Calculated properties

α-cristobalite SiO2(101) with 4.9 single silanols per nm², then modified (added HF: 0.6 per nm²), recoil ejection of F from the surface, kick along the outward normal to the F atom, which has 1 F-Si bond to the surface and lies 1.62 Å below the highest atom, 1.63 nm² cell at 0 K, one trajectory after a recoil of 8.628 eV | r²SCAN molecular dynamics | change in potential energy ΔU at t = 63.34 fs: 6.88 eV | change in potential energy ΔU at t = 76.84 fs: 7.03 eV | change in potential energy ΔU at t = 91.84 fs: 7.10 eV | change in potential energy ΔU at t = 106.84 fs: 7.19 eV | change in potential energy ΔU at t = 123.34 fs: 7.20 eV